First-principles data

compound  case  method  remark  result
amorphous SiO2 with 4.1 OH per 100 Å² of surface  reaction O-H* + Ru(dmbd)(CO)3 → O-Ru(CO)3(dmbd·H)* (Ru(dmbd)(CO)3 = tricarbonyl(2,3-dimethylbutadiene)ruthenium) at a full inhibitor layer of trimethoxy(propyl)silane (bound by Si(nPr)(OMe)3 + H* → SiC5H13O2* + CH4O; 2.8 per nm²), cell footprint 1.45 nm², gas pressure set to 10 Pa  transition-state theory on ωB97M-V//r2SCAN+rVV10  not checked against measurements; from a constrained structure, not a true saddle; one patch of a glass that a learned potential made; the final products' energy is unknown; the slab has a lower form; with estimated vibrations  log10 of the net rate per site in s⁻¹, ignoring competing reactions (150 °C) -59.3; log10 of the net rate per site in s⁻¹, ignoring competing reactions (250 °C) -48.6; log10 of the net rate per site in s⁻¹, ignoring competing reactions (350 °C) -41.4
single Au atom adsorbed on Si(111) with a monolayer of H (one atop each top-layer Si atom)  -  r2SCAN+rVV10  it has partly or wholly broken a bond of the surface  distance to the nearest H atom (at its lowest site) 1.61 Å; height above the clean surface's outermost atom (at its lowest site) 0.37 Å; magnitude of its Hirshfeld spin moment (at its lowest site) 0.21 μB
monoclinic zirconium oxide  zirconium-site iron (Fe_Zr), charge 0, spin 2, about C1 symmetry, nucleus: Zr with 7 O at 2.04 to 2.27 Å, 3.15 Å from the atom with the most spin  PBEsol on HSE06 geometries  the ground state is unsure  net spin on the atom (in its Voronoi cell) 0.004 electrons
wurtzite zinc monoxide  vacancy–hydrogen complex (V_Zn–H_i), charge 0, spin 1/2, about C1 symmetry, nucleus: O with 4 Zn at 1.96 to 1.99 Å, 3.03 Å from the atom with the most spin  hybrid DFT (HSE06)  -  isotropic ¹⁷O hyperfine coupling a -3.25 MHz; axial ¹⁷O hyperfine coupling b (A∥ = a + 2b) -5.45 MHz; quadrupole coupling eQVzz/h of ¹⁷O -0.57 MHz; field-gradient asymmetry η 0.30; net spin on the atom (in its Voronoi cell) 0.029 electrons; net s spin on the atom (in its PAW sphere) 0.001 electrons